First-principles data

1. Al2In2PAs3 (Amm2): DFT-PBEsol shear modulus (Hill average) 33.61 GPa, Young's modulus (Hill average) 86.34 GPa, energy of mixing from In4PAs3 and Al4PAs3 in the Amm2 structure 11.17 meV/atom, Poisson's ratio (Hill average) 0.284, Vickers hardness (empirical estimate) 5.076 GPa, longitudinal speed of sound in a polycrystal 4.960 km/s
2. Cd6SSe3Te2 (P3m1), tellurium-site bromine (Br_Te) (site 2 of 2), site fraction 1/6: DFT (r2SCAN) calculated widest gap near the Fermi level 0.365 eV, calculated gap between filled and empty levels 0.000 eV